First-principles data

When RaSrP6 (space group Cm) is calculated with r2SCAN, the splitting of the top two valence bands is 1.14 eV.
We ran r2SCAN on Ga3Au4La (space group P4/mmm) (remark: metallic, and in good metals electrons carry most of the heat) and found that its K/μ is 4.22, its P-wave velocity V_P is 3.35 km s⁻¹, its transverse acoustic velocity is 1.42 km s⁻¹, its mean sound speed is 1.61 km s⁻¹, its characteristic Debye temperature Θ is 176 K and its κ_min is 0.47 W/mK.
We ran r2SCAN on Cs2KInH6 (space group Fm-3m) and found that its volume per atom is 19.2 Å^3/atom.
When Li3YPu2S6 (space group C2/m) is calculated with r2SCAN, the magnetization M is 0.00 μ_B/atom.
We ran r2SCAN on Ca2RhGa (space group P21/m) and found that its lightness in the CIE L*a*b* color space is 77, its CIELAB a* (+ red, − green) is -3, its b* (CIELAB color) is 0.00 and its CIE 1976 a,b chroma is 3.
We ran r2SCAN on PdCu2Au9 (space group P4/mmm) and found that its Pd 4d orbital occupancy per atom is 9.5, its E_F-referenced center of mass of the occupied Pd 4d partial DOS is -2.12 eV, its Cu 3d orbital occupancy per atom is 9.8, its E_F-referenced center of mass of the occupied Cu 3d partial DOS is -2.25 eV, its Au 5d orbital occupancy per atom is 9.8 and its E_F-referenced center of mass of the occupied Au 5d partial DOS is -4.43 eV.
We ran r2SCAN on Pd14ScY (space group P4/mmm) and found that its volume per atom is 15.7 Å^3/atom.
We ran r2SCAN+rVV10 on hexagonal Bi2Ge2Te5 (space group P-3m1) and found that its density of states at the Fermi level with spin-orbit coupling is 0.05 per eV per atom.